First-principles data

r²SCAN+D3(BJ) gives an AlO₅Ti₂(001) slab (Cmcm, no. 63) (4.8 Å thick layer) an E_surf of 1.8 J m-2. r²SCAN+D4 gives an Al₂In₃P₄Sb(112̄0) slab (R3m, no. 160) (4.1 Å thick layer) (remark: doubtful: it includes the strain energy of another functional's geometry) an E_surf of 0.7 J m-2. MACE-MPA-0 (machine-learned potential) predicts that a NiTi₂(001) slab (I4/mmm, no. 139) (14.4 Å thick layer) has an E_surf of 2.3 J m-2. GGA-PBEsol predicts that a FeIr₂Rh(100) slab (I4/mmm, no. 139) (3.8 Å thick layer) has an E_surf of 3.1 J m-2. r2SCAN meta-GGA predicts that an Ag₅BaZn₂(010) slab (Immm, no. 71) (3.8 Å thick layer) has an E_surf of 0.9 J m-2. GGA-PBEsol gives a Cu₂Ru₃TaTi₄(112̄0) slab (R3m, no. 160) (6.5 Å thick layer) an E_surf of 2.2 J m-2. HSE06 hybrid DFT gives an Au₂MgSn(110) slab (Fm3̄m, no. 225) (7.1 Å thick layer) (remark: doubtful: it includes the strain energy of another functional's geometry) an E_surf of 0.5 J m-2. r2SCAN meta-GGA gives a HfRhSi(001) slab (Pnma, no. 62) (11.1 Å thick layer) an E_surf of 2.6 J m-2. HSE06 hybrid DFT predicts that the (0001) surface of Ba3RuN3 (P63/m) (8.2 Å film) (remark: doubtful: it includes the strain energy of another functional's geometry) has an E_surf of 0.5 J m-2. mBEEF predicts that a CsO₄OsRb(100) slab (I4̄, no. 82) (13.2 Å thick layer) (remark: doubtful: it includes the strain energy of another functional's geometry) has an E_surf of 0.2 J m-2. GGA-PBEsol gives an AlB₄Mg(112̄0) slab (P6/mmm, no. 191) (4.5 Å thick layer) an E_surf of 2.7 J m-2. DFT-LDA gives a C14 Laves phase Cr₂Ti(101̄0) slab (8.4 Å thick layer) (remark: doubtful: it includes the strain energy of another functional's geometry) an E_surf of 3.3 J m-2. PBEsol+D3(BJ) gives a CdSSeZn(100) slab (Pmn2₁, no. 31) (8.1 Å thick layer) (remark: doubtful: it includes the strain energy of another functional's geometry) an E_surf of 0.6 J m-2. DFT-LDA predicts that a Ga₅InMg₆(010) slab (C2/m, no. 12) (12.9 Å thick layer) (remark: doubtful: it includes the strain energy of another functional's geometry) has an E_surf of 0.9 J m-2. DFT-LDA gives a CaHf₄Zn₅(110) slab (P4/mmm, no. 123) (4.7 Å thick layer) (remark: doubtful: it includes the strain energy of another functional's geometry) an E_surf of 2.0 J m-2. HISS gives an Al₆Co₅Ir(010) slab (Cmmm, no. 65) (12.1 Å thick layer) (remark: doubtful: it includes the strain energy of another functional's geometry) an E_surf of 2.6 J m-2.